Computed values

compound, space group, case, theory, mean electron mass [electron masses]
orthorhombic O8 Pb1 Si2 Sn1, Imm2, -, mBJ, 0.30
tetragonal Cd2 Se1 Te1, P-4m2, "-3.6% biaxial strain in the (110) plane, other dimensions held", DFT-r2SCAN, 0.10
SnGeO2, P4mm, -, r2SCAN+rVV10, 0.26
LuInGaAlO6, Cm, +2.4% uniaxial strain along [010], DFT-PBEsol, 0.27
trigonal Mo1 S1 Se7 W3, P3m1, -1% biaxial strain in the (0001) plane, r2SCAN+rVV10, 0.48
SnSi4C5, I-4m2, -1.5% biaxial strain in the (100) plane, GFN1-xTB (tight binding), 0.44
BiScN2, C2/m, -, DFT-r2SCAN, 0.44
rhombohedral Bi1 O2 Rb1, R-3m, -, DFT-PBE, 0.34